Calculated properties

| Crystal | Symmetry | System | Theory | Remark | Result |
|---|---|---|---|---|---|
| amorphous indium gallium zinc oxide with an atomic ratio of In:Ga:Zn = 3:1:1 | - | In atom (bonded to 6 O at 2.03 to 2.64 Å), quenched structure 7, no defects | r2SCAN with semicore states | such values missed their lab check, which had only other elements; a learned potential made the glass | ¹¹⁵In NQCC (C_Q) 211 MHz |
| platinum | Fm$\bar{3}$m, cubic | chlorine interstitial at the 60-degree dislocation with a 1/2⟨110⟩ Burgers vector, Burgers vector b = 1/2⟨110⟩, ξ = ⟨110⟩, glide on (111), linear defect density of 1 per 8.3 Å | DFT (PBEsol) | - | Cl nearest-neighbour distance in bulk 2.13 angstrom; Löwdin atomic charge on Cl (bulk) 0.34 e |